{"compound": "rutile-type TiO2 with 1 Hf substituted for Ti per 8 formula units", "system": "(110) layer locked in plane to the RuO2 lattice, P1 space group, parent rutile cell with b ≥ a", "method": "DFT (PBEsol)", "remark": "not checked against measurements; functionals disagree on how polar it is; for one orientation of the dopants; the cell is polar, so this may be a frozen ferroelectric's response; undoped rutile TiO2 comes out much too soft; includes local shifts around the defects", "ionic polarization from formal charges [μC/cm²]": 9.7}